Se2S (space group P21/c) was studied in DFT-r2SCAN, where its shear modulus equals 7 GPa and its Young's modulus E equals 18 GPa.
Within DFT-r2SCAN, MAX-phase Hf2SnN is found to have a V/N of 16.6 A^3/atom.
Mg2FeGaAl2O8 (space group C2221) was studied in r²SCAN+U, where its net magnetization equals 0.00 μB per atom.
Within a learned potential, harmonic, on a structure that the potential relaxed and DFT didn't, PbFe2O4 (space group Pnma) is found to have a lowest Γ-point optical phonon frequency from a machine-learned potential (negative if imaginary) of 34 cm^-1, a highest zone-centre mode wavenumber from an ML force field neglecting LO/TO splitting of 602 cm^-1, a MLIP-predicted frequency of the softest cell-doubling mode (negative for an unstable mode) of 30 cm^-1, a largest imaginary phonon frequency from a machine-learning potential (given as negative, 0 if none) of 0 cm^-1, a highest phonon frequency from a machine-learned interatomic potential of 602 cm^-1 and an average phonon frequency from a machine-learning interatomic potential of 296 cm^-1.
Within r²SCAN+rVV10, the (201) surface of PbAs2Te4 (space group C2/m) is found to have a γ_surf of 0.31 J/m2.
Within r²SCAN+rVV10, Cu2Bi4Te (space group R-3m) is found to have a density of 9.01 g/cm³, a decomposition energy (negative if stable) of 85 meV/atom, an atomisation energy per atom of 2.98 eV per atom and a density of states at the Fermi level of 0.236 per eV per atom.
Within Boltzmann equation in r²SCAN, with Sc's mass set to 88.9, ScGaO3 (space group P63cm) (temperature: 300, mass of: Sc, mass: 88.9) is found to have a r2SCAN Boltzmann-transport lattice thermal conductivity κ_lat at 300 K, averaged over x, y and z, with the mass of one element artificially changed of 11.53 W m-1 K-1, a largest principal value of the r2SCAN BTE lattice thermal conductivity tensor at 300 K with the mass of one element artificially altered of 12.44 W m-1 K-1, a lowest directional κL at 300 K (r2SCAN, phonon BTE, mass of one element altered) of 11.08 W m-1 K-1, a lattice thermal conductivity anisotropy κ_max/κ_min at 300 K with one element's mass changed (BTE, r2SCAN) of 1.12, a κ_lat (avg., isotopically pure, 300 K, r2SCAN-BTE, mass of one element modified) of 11.67 W m-1 K-1 and a mean relative phonon linewidth at 300 K (BTE, r2SCAN, one element's mass changed) of 2.13 %.
Within DFT-r2SCAN, TaBP2O9 (space group Cc) is found to have a net magnetization of 0.00 μB per atom.
Within DFT-r2SCAN, the distrontium iridium tetroxide(11-21) surface (space group P-62m) (remark: may be polar) is found to have a γ_surf of 1.04 J/m2.
Within r²SCAN+rVV10, from the optical spectrum, SmCuAsO (space group P4/nmm) is found to have a free-carrier plasma energy of 3.50 eV.
the SnBiPS(010) surface (space group Pmn21) was studied in r²SCAN+rVV10, where its VBM depth below vacuum equals 4.72 eV.
CsPbSb (space group P3m1) was studied in DFT-r2SCAN, where its compression modulus equals 20 GPa.
Ti8C2N (space group C2/m) was studied in DFT-r2SCAN, where its net magnetization equals 0.00 μB per atom.
the InSb3O6(001) surface (space group P21) was studied in r²SCAN+rVV10, where its VBM depth below vacuum equals 5.81 eV.
Within DFT-r2SCAN, Sc2RuN (space group I4mm) is found to have a V/N of 14.1 A^3/atom.
Within r²SCAN+rVV10, Ba2Pr3Cu4 (space group Immm) is found to have a shear modulus of 12 GPa and a Young's modulus E of 30 GPa.
Within DFT-r2SCAN, LiCa4Ga6Al6 (space group Im-3m) is found to have a net magnetization of 0.00 μB per atom.
RuO2 (space group Pbcn) was studied in r²SCAN+rVV10, where its compression modulus equals 257 GPa. As measured, RuO2 (rutile, P42/mnm) has a bulk modulus of 270 GPa (isothermal).
The (0001) surface of Ta8MoGa2Sn (space group P-3m1) was studied in DFT-r2SCAN, where its work function φ equals 4.24 eV.
Sc2AsSe (space group P4/mmm) was studied in DFT-r2SCAN, where its ΔHf equals -1.75 eV per atom.
SiBCP (space group R3m) was studied in DFT-r2SCAN, where its density equals 3.02 g/cm³, its decomposition energy (negative if stable) equals 117 meV/atom and its atomisation energy per atom equals 5.74 eV per atom.
Cu3Ag3Sn4Si6P12 (space group C2) was studied in DFT-HSE06, where its computed electronic band gap equals 0.50 eV.
The (131) surface plane of Cu(CO2)(BF4) (space group C2) was studied in r²SCAN+U+rVV10, where its γ_surf equals 0.12 J/m2.
Within Boltzmann equation in r²SCAN, ZnBe15O16 (space group P3m1) (temperature: 300) is found to have a κl,avg at T = 300 K (r²SCAN) of 59.0 W m-1 K-1, a 300 K lattice thermal conductivity (LTC) in the lowest-κ direction from r2SCAN Boltzmann transport calculations of 47.15 W m-1 K-1, a κL,max/κL,min at 300 K (r2SCAN, BTE) of 1.38 and an average phonon broadening relative to mode frequency at 300 K from the BTE with the r2SCAN functional of 0.28 %.
Within DFT-r2SCAN, Ti5O (space group Immm) is found to have a ΔHf of -0.94 eV per atom.
Within r²SCAN+rVV10, MgAl2Te4 (space group I-42m) is found to have a max. principal κL (300 K, BTE, r2SCAN) of 9.48 W m-1 K-1.
scandium nickel borocarbide (space group I4/mmm) (spin-orbit: if heavy) was studied in linear response in r²SCAN, where its λ equals 1.30.
Within DFT-r2SCAN, the NaLaRh2O6(010) surface (space group Pmn21) is found to have a γ_surf of 1.23 J/m2.
Cs4Tl2Ti2O7 (space group P21/c) (temperature: 300) was studied in Boltzmann equation in PET-MAD, on a structure that the potential relaxed and DFT didn't, where its κC/(κP + κC) at 300 K (phonon BTE, ML potential) equals 48.64 %, its MLIP-BTE ratio of four-phonon to total scattering for heat-conducting modes at T = 300 K equals 13.0 %, its MFP below which phonons contribute 50% of κ_lat at 300 K (ML potential, BTE) equals 3.0 nm, its MLIP lattice thermal conductivity in the a direction at 300 K from the phonon BTE equals 0.40 W m-1 K-1, its MLIP-based phonon thermal conductivity in the b direction at 300 K from Boltzmann transport theory equals 0.48 W m-1 K-1 and its κL along c at 300 K (MLIP-BTE) equals 0.42 W m-1 K-1.
V2O5 (space group Cc) was studied in r²SCAN+rVV10, where its ΔHf equals -2.48 eV per atom. Experiment gives V2O5 (Pmmn) a formation enthalpy of -373 kcal/mol (298 K).
Within DFT-r2SCAN, PdBi (space group P63/mmc) is found to have a compression modulus of 100 GPa.
Within r²SCAN+rVV10, the NaIrSe2(100) surface (space group Fd-3m) is found to have a VBM depth below vacuum of 4.48 eV.